Calculated properties

Task: estimate the GGA-PBEsol result for the Pt-Ni-Pd-Cu compound Pt4NiPd5Cu2 (I4/mmm, No. 139).
Answer: bulk modulus B0 225 GPa

Task: estimate the MACE-MPA-0 (machine-learned potential) result for YCuO3 (yttrium copper oxide) (Pbcm, No. 57).
Answer: modulus of rigidity (Hill average) 54.20 GPa, aggregate Young's modulus Y (VRH) 143.4 GPa, Poisson's ratio (Hill) 0.323, longitudinal sound speed in the polycrystalline material 6.284 km/s, isotropic aggregate VS 3.211 km/s and Debye temperature derived from elastic moduli 459.5 K

Q: What does GGA-PBEsol give for KLiNb2O6 (potassium lithium niobium oxide) (R3, No. 146)?
A: The enthalpy of formation is -2.62 eV/atom.

Task: estimate the GGA-PBEsol result for the (1 0 1) surface of V-Ru-Fe compound V5RuFe4 (P4/mmm, No. 123) (8.5 Å thin film) (remark: doubtful).
Answer: work function Φ 4.51 eV

Q: What does r²SCAN give for Mo incorporated on the Nb sublattice in cubic BaNbO3 (1 of 8 replaced) (remark: doubtful: differences from other cells or methods may come from unequal k-meshes, smearings or other settings)?
A: The maximum local spin moment is 1.419 Bohr magnetons.

Q: What does HSE give for the (1 1 0) surface of Ba4Bi2S (barium bismuth sulfide) (C2/m, No. 12) (8.9 Å thin film)?
A: The specific surface energy is 0.35 J m-2.

Task: estimate the vdW-DF-C09 result for the (11-20) surface of CaPdCuZn (R3m) (8.5 Å film).
Answer: calculated VBM–CBM gap 0.00 eV

Q: What does HSE give for the Mg-La-Y-Al compound MgLaYAl (F-43m, No. 216)?
A: The calculated VBM–CBM gap is 0.00 eV.

Q: What does r²SCAN give for TlIn3ZrTe4 (thallium indium zirconium telluride) (P-1, No. 2) (remark: doubtful: the gap is so narrow that the bands may be inverted)?
A: The directional harmonic mean hole mass ⟨1/mh*⟩⁻¹ is 0.469 m_e.

Q: What does MACE-MPA-0 (machine-learned potential) give for Ge substituting for Fe in FeSi (Pm-3m) (1 in 16)?
A: The ΔE_sub is 4.46 eV.

Task: estimate the MACE-MPA-0 (machine-learned potential) result for Cu incorporated on the Au sublattice in Ta4AuSiC2 (P-6m2, No. 187) (1 of 4 replaced).
Answer: ΔE_sub 0.75 eV

Q: What does MACE-MPA-0 (machine-learned potential) give for the (1 0 0) surface of YNiGe2 (yttrium nickel germanide) (Cmcm, No. 63) (10.1 Å thin film)?
A: The specific surface energy is 1.19 J m-2.

Task: estimate the GGA-PBEsol result for Te incorporated on the S sublattice (site 1 of 3) in wurtz-stannite Ag2CdGeS4 (1 of 16 replaced).
Answer: calculated maximum bandgap in the neighbourhood of the Fermi energy 0.296 eV and calculated ε(lowest unoccupied) − ε(highest occupied) 0.296 eV
In the lab, undoped Ag2CdGeS4 (orthorhombic) shows a band gap of 2.32 eV.

Task: estimate the HSE result for Ga incorporated on the Pt sublattice in Sc-Pt-Au-Zn compound Sc4PtAu2Zn (R-3m, No. 166) (1 of 4 replaced).
Answer: density of electronic states g(E) within roughly 0.4 eV on either side of the Fermi level 0.494 states/eV per atom

Q: What does HISS give for the (100) surface of MgCoGe (P4/nmm) (17.3 Å film)?
A: The calculated VBM–CBM gap is 0.00 eV.

Task: estimate the r²SCAN result for In incorporated on the Mg sublattice (13-fold site) in Mg-Pd-Bi compound Mg4Pd5Bi4 (R3m, No. 160) (6.25% In doping).
Answer: lattice parameter a 4.619 Å, lattice parameter c 44.96 Å, mean dopant–neighbour distance over the 13 closest atoms 3.080 Å and volume change per atom 0.385 %